Sc31As10S30 (space group #2)
functional: r2SCAN+rVV10
bulk modulus: 57 GPa